Simulation summary

According to r2SCAN meta-GGA, Ar at a vacancy trap on the C sublattice of TaC (Fm-3m) (Ar coordinated by 6 Ta and 12 C) has a vibrational energy ħω of Ar in the fixed host (lowest of three modes) of 30 meV, a vibrational energy ħω of Ar in the fixed host (middle of three modes) of 30 meV and a vibrational energy ħω of Ar in the fixed host (highest of three modes) of 30 meV.